Simulation summary

Q: What does GGA-PBEsol give for In2Cu3 (C2/m)?
A: The near-Fermi-level density of states (DOS, window half-width ≈ 0.2 eV) is 0.298 states/eV per atom, the polarization-averaged intraband plasma energy is 8.534 eV and the product of resistivity and electron mean free path, averaged over directions is 8.402 10⁻¹⁶ Ω m².

Task: estimate the HISS result for WMo5 (P4/mmm) (remark: doubtful).
Answer: near-Fermi-level density of states (DOS, window half-width ≈ 0.2 eV) 0.399 states/eV per atom

Task: estimate the HSE result for V2ZrHfGe2 (I4mm).
Answer: near-Fermi-level density of states (DOS, window half-width ≈ 0.2 eV) 0.384 states/eV per atom

Task: estimate the GGA-PBEsol result for SnGaFe (F-43m) (remark: not the ground state; doubtful).
Answer: near-Fermi-level density of states (DOS, window half-width ≈ 0.2 eV) 0.933 states/eV per atom, average band velocity magnitude at E_F 4.001 10⁵ m/s, modulus of rigidity (Hill average) 42.73 GPa, E_VRH 114.6 GPa, elastic stiffness c11 176.3 GPa and elastic stiffness c12 91.48 GPa